Calculations on an oxygen substitutional on carbon in 3C-silicon carbide (N↑ − N↓ equivalent to 0 μB at q = +2 and 1 μB at q = +1) with HSE06 hybrid DFT yield a configuration-coordinate difference ΔQ between the q = +2 and q = +1 equilibrium geometries of 0.22 amu^½ Å and a max. atomic displacement, +2/+1 of 0.01 angstrom. Calculations on a platinum substitutional on indium in indium(III) phosphide (N↑ − N↓ equivalent to 2 μB at q = +1 and 3 μB at q = 0) with HSE06 hybrid DFT (remark: the spin is unsure) yield a configuration-coordinate difference ΔQ between the q = +1 and q = 0 equilibrium geometries of 2.29 amu^½ Å and a max. atomic displacement, +1/0 of 0.10 angstrom. Calculations on O-vacancy defect near the interface between GeO$_2$ and Ge(110) (at a depth of 5.2 Å in amorphous GeO$_2$ from interface 1, 2-fold coordinated by Ge) with HSE06 hybrid DFT (remark: one site in one model; one charge is only metastable; this method missed its lab check; includes rebonding) yield a configuration-coordinate difference ΔQ between the +2 and +1 charge states of 18.8 amu^½ Å. Calculations on a carbon substitutional on oxygen in ordered Hf$_{0.5}$Zr$_{0.5}$O$_2$ (Pc) (O site, 1 Hf + 2 Zr neighbours at a mean 2.11 Å, net moment 0 μB at charge 0 and 1 μB at charge -1, metastable form at charge -1) with DD-r2SCAN (remark: one charge is never the lowest (negative U)) yield a configuration-coordinate difference ΔQ between the q = 0 and q = -1 equilibrium geometries of 5.55 amu^½ Å and a max. atomic displacement, 0/-1 of 0.65 angstrom. With r2SCAN meta-GGA, we obtain for molybdenum in an interstitial position in sapphire (aluminum oxide) (N↑ − N↓ equivalent to 1 μB at q = +5 and 2 μB at q = +4) (remark: the same atoms are lower as another defect; an unsure charge correction; one charge would lose its carrier to a band) a configuration-coordinate difference ΔQ between the q = +5 and q = +4 equilibrium geometries of 0.94 amu^½ Å and a max. atomic displacement, +5/+4 of 0.08 angstrom. With HSE06 hybrid DFT, we obtain for the complex formed by a lithium substitutional on zinc and a nitrogen substitutional on oxygen in IGZO (P2/m) (cation-ordered structure, O site coordinated by 2 Ga + 2 Zn, average distance 2.03 Å, total magnetic moment 2 μB for q = +2 and 1 μB for q = +1, metastable configuration for q = +1) (remark: one charge is never the lowest (negative U)) a configuration-coordinate difference ΔQ between the q = +2 and q = +1 equilibrium geometries of 4.82 amu^½ Å and a max. atomic displacement, +2/+1 of 0.51 angstrom. Calculations on a bismuth substitutional on zirconium in monoclinic zirconium dioxide (P2$_1$/c) (N↑ − N↓ equivalent to 0 μB at q = +1 and 1 μB at q = 0) with DD-r2SCAN (remark: one charge is never the lowest (negative U)) yield a configuration-coordinate difference ΔQ between the q = +1 and q = 0 equilibrium geometries of 1.55 amu^½ Å and a max. atomic displacement, +1/0 of 0.15 angstrom. Calculations on a vacant yttrium site in bixbyite yttria (yttrium site having 6 oxygen neighbours, mean distance 2.28 Å, excess of spin-up over spin-down worth 1 μB at charge -2 and 0 μB at charge -3) with r2SCAN meta-GGA (remark: one charge is never the lowest (negative U)) yield a configuration-coordinate difference ΔQ between the q = -2 and q = -3 equilibrium geometries of 2.09 amu^½ Å and a max. atomic displacement, -2/-3 of 0.12 angstrom. Calculations on a zinc substitutional on germanium in argutite (germania) (N↑ − N↓ equivalent to 1 μB at q = -1 and 0 μB at q = -2) with HISS yield a configuration-coordinate difference ΔQ between the q = -1 and q = -2 equilibrium geometries of 1.00 amu^½ Å and a max. atomic displacement, -1/-2 of 0.07 angstrom. With HSE06 hybrid DFT, we obtain for a titanium substitutional on gallium in β-gallium(III) oxide (C2/m) (gallium site having 6 oxygen neighbours, mean distance 2.00 Å, excess of spin-up over spin-down worth 0 μB at charge +1 and 1 μB at charge 0) a configuration-coordinate difference ΔQ between the q = +1 and q = 0 equilibrium geometries of 1.56 amu^½ Å and a max. atomic displacement, +1/0 of 0.12 angstrom. With HSE06 hybrid DFT, we obtain for Nb on Cd's site in zinc-blende CdTe (F-43m) (net spin 1 μB at charge +2 and 2 μB at charge +1) a configuration-coordinate difference ΔQ between the q = +2 and q = +1 equilibrium geometries of 3.04 amu^½ Å and a max. atomic displacement, +2/+1 of 0.08 angstrom. Calculations on an iridium substitutional on tin in rutile stannic oxide (P4$_2$/mnm) (N↑ − N↓ equivalent to 1 μB at q = +2 and 2 μB at q = +1) with HSE06 hybrid DFT yield a configuration-coordinate difference ΔQ between the q = +2 and q = +1 equilibrium geometries of 1.46 amu^½ Å and a max. atomic displacement, +2/+1 of 0.07 angstrom. With DD-r2SCAN, we obtain for the complex formed by a magnesium substitutional on silicon and a silicon-on-nitrogen antisite in β-silicon nitride (N site with Si coordination number 3 and average bond distance 1.73 Å, supercell moment 1 μB for charge +2, 0 μB for charge +1, metastable atomic arrangement for charge +2) a configuration-coordinate difference ΔQ between the q = +2 and q = +1 equilibrium geometries of 1.74 amu^½ Å and a max. atomic displacement, +2/+1 of 0.23 angstrom. Calculations on the complex formed by a gallium substitutional on aluminum and a vacant nitrogen site in aluminum nitride (N↑ − N↓ equivalent to 1 μB at q = +2 and 0 μB at q = +1) with HISS yield a configuration-coordinate difference ΔQ between the q = +2 and q = +1 equilibrium geometries of 3.14 amu^½ Å and a max. atomic displacement, +2/+1 of 0.39 angstrom.